{"compound": "amorphous In-Ga-O with In:Ga = 1:2", "system": "Ga atom (neighbours O at 1.80, 1.85 and 1.90 Å; H at 1.66 Å; nearest metal Ga at 3.07 Å; 1.66 Å from the defect) at an O vacancy holding one H (charge +1; as H on metal; the missing O was bonded to 1 In and 2 Ga; nearest metals Ga at 1.7 Å, In at 2.2 Å, Ga at 2.4 Å, In at 3.2 Å and Ga at 3.6 Å)", "method": "r2SCAN ΔSCF", "remark": "not checked against measurements; a learned potential made the glass; without the cell's charged background, about 0.2 eV higher per unit of positive charge", "XPS chemical shift ΔE_b of the Ga 2p level relative to its mean in the defect-free film [eV]": 0.38}
{"compound": "bare θ-TaN(0001), ending in Ta", "system": "surface Ta atom (bonded to 3 N, and to 2 C and O of the adsorbate; level with the adsorbate-free surface's top heavy atom; one of 2 alike) beside reacted hexafluoroacetylacetone (enol) (split into C5HF6O2 (on Ta) and H (on Ta)), areal coverage of 1.12 per square nanometer", "method": "PBEsol ΔSCF on r2SCAN+rVV10 geometries", "remark": "its lab check passed, but had no case like this; the surface is metastable, as it has a lower form; its calibration, in a metal, may not carry over; other products may be lower", "BE(Ta 4f7/2) relative to the Fermi edge with single-line experimental calibration [eV]": 22.84}